Nb₃Mn₅Al₂ [I4/m] by DFT-r2SCAN => E_form -0.16 eV/atom
V₃Sn₂ [R3̄m] by DFT-r2SCAN => E_form -0.07 eV/atom
SrAgAuGe [Imm2] by DFT-r2SCAN => E_form -0.54 eV/atom
Al₃RhO₆ [R3] by DFT-r2SCAN => E_form -2.66 eV/atom
Mn4Si3 [P21/c] by DFT-r2SCAN => E_form -0.30 eV/atom
BiSi₂O₄ [C2] by r2SCAN+rVV10 => E_form -2.55 eV/atom
TiMo4Fe3 [R-3m] by DFT-r2SCAN => E_form 0.10 eV/atom
AgInZrTe₄ [P4/nmm] by r2SCAN+rVV10 => E_form -0.42 eV/atom
Ni₉Cu₃Ge₁₀Si₂ [Pm] by r2SCAN+rVV10 => E_form -0.20 eV/atom
FeScTaO₅ [P2₁] by r2SCAN+U => E_form -3.03 eV/atom
Zr₆Ta₂WTc₇C₈ [Pmm2] by DFT-r2SCAN => E_form -0.60 eV/atom
Ga₂RuO₆ [P2₁/c] by DFT-r2SCAN => E_form -1.50 eV/atom
LuCoC [P4/nmm] by DFT-r2SCAN => E_form -0.17 eV/atom
In₂Sb₂Te₃ [R3̄m] by rev-vdW-DF2 => E_form -0.19 eV/atom
Pd5Ag2Si3 [Pm] by DFT-r2SCAN => E_form -0.46 eV/atom
Li₄Mg₂CdNb₂S₉ [C2/m] by DFT-r2SCAN => E_form -1.27 eV/atom
K₅Ag₈ScF₃₂ [P422] by DFT-r2SCAN => E_form -1.92 eV/atom
FeAlSb [F4̄3m] by r2SCAN+rVV10 => E_form 0.05 eV/atom
Bi2GaSnTe6 [P3m1] by r2SCAN+rVV10 => E_form -0.25 eV/atom
BaGeO2 [P-1] by DFT-r2SCAN => E_form -2.29 eV/atom
Nd2PdBi [C2/c], no spin by DFT-r2SCAN => E_form -0.94 eV/atom
IrWO₅ [P2₁/c] by r2SCAN+rVV10 => E_form -1.66 eV/atom
ordered In₀.₂₅Al₀.₇₅As [P4̄3m] by DFT-r2SCAN => E_form -0.56 eV/atom
ScGa3O3 [C2/m] by DFT-r2SCAN => E_form -2.09 eV/atom